Computed values

low-density amorphous InGaZnO$_4$ (5.24 g/cm³), In atom (bonded to 4 O; 3.73 Å from the defect) at an O vacancy holding one H (charge -1; as H on metal; the missing O was bonded to 2 In and 1 Zn; nearest metals In at 1.6 Å, In at 1.8 Å, Zn at 2.2 Å, Zn at 2.6 Å and In at 3.4 Å) by DFT (r2SCAN) (remark: such values missed their lab check, which had only other elements; a learned potential made the glass; metals trap two of the electrons, and in HSE06 such forms are almost never as stable as charge +1) -> ¹¹⁵In quadrupolar coupling constant C_Q 267 MHz, η (EFG) 0.70